First-principles data

tsumoite (bismuth monotelluride), Br dopant on a Te site (site 2 of 3), 1 in every 18 substituted
functional: LDA
remark: doubtful: it includes the strain energy of another functional's geometry
substitution energy: -0.32 eV

anatase-type SnO2 [I41/amd], Pd substituting for Sn, 1 in 10
functional: PBE
remark: doubtful
substitution energy: 4.48 eV

niobium disilicide (NbSi₂) [P3₁12, no. 151], Ta dopant on a Nb site, 1 in every 9 substituted
functional: r2SCAN
remark: doubtful: it includes the strain energy of another functional's geometry
substitution energy: 0.22 eV

TaW [P2/m], V substituting for Ta (next to 2 Ta and 6 W), 1 in 16
functional: PBEsol
substitution energy: 0.10 eV

Cu4InGa3O8 [P2/m], Si substituting for Ga (site 1 of 3), 1 in 6
functional: PET-OMAD-S+D3(BJ) (machine-learned potential)
substitution energy: -0.94 eV

zinc-blende gallium phosphide [F-43m, no. 216], Pb dopant on a Ga site, 1 in every 16 substituted
functional: PET-OMat-S (machine-learned potential)
substitution energy: 1.92 eV

Ga3AlP3As [Amm2], In substituting for Al, 1 in 4
functional: PET-OMAD-S (machine-learned potential)
substitution energy: 0.84 eV

W₃MoSi₈ [P2/m, no. 10], Hf dopant on a W site (site 1 of 2), 1 in every 6 substituted
functional: PBEsol
substitution energy: 0.39 eV

Pb₅SSe₄ [C2/m, no. 12], Ga dopant on a Pb site (site 1 of 3), 1 in every 15 substituted
functional: AM05
remark: doubtful: it includes the strain energy of another functional's geometry
substitution energy: 0.97 eV

rock-salt hafnium carbide [Fm-3m, no. 225], P dopant on a C site, 1 in every 16 substituted
functional: r2SCAN
remark: doubtful
substitution energy: 0.64 eV

scandium aluminate (ScAlO₃) [R3, no. 146], Ti dopant on a Sc site (site 2 of 2), 1 in every 8 substituted
functional: PBEsol
substitution energy: 2.16 eV

WMoSe₄ [P-6m2, no. 187], Ta dopant on a W site, 1 in every 4 substituted
functional: r²SCAN+D3(BJ)
substitution energy: -0.82 eV